Simulation summary

We ran HSE06 on lithium ozonide (LiO3) in Imm2, No. 44 and found that its calculated direct band gap is 3.36 eV.

We ran r²SCAN+DMFT at 600 K with a fixed double counting, paramagnetic on Ta3V6MnSi2 in P3m1, No. 156 (double counting: fixed, bands: r2scan, kelvin: 600) and found that its band gap of the paramagnetic state from DMFT is 0.0 eV, its mass enhancement m*/m from DFT+DMFT is 1.32, its local magnetic moment at long times in dynamical mean-field theory is 1.06 μB and its instantaneous on-site magnetic moment m_inst (DMFT) is 2.41 μB.